The reaction O-Ti(OiPr)3* → O-Ti(OH)(OiPr)2* + MeCH=CH2 (alkene elimination; following O-H* + Ti(OiPr)4 → O-Ti(OiPr)3* + iPrOH; the grafted Ti is bonded to one O and one OH of the surface) on hydroxylated (001) surface of anatase TiO2, bearing 4.7 terminal OH groups per square nanometre (1.28 nm² cell) was studied in r2SCAN+rVV10, where its final-state O–H bond length (shorter of the two bonds formed) equals 0.97 angstrom and its final-state O–H bond length (longer of the two bonds formed) equals 0.97 angstrom.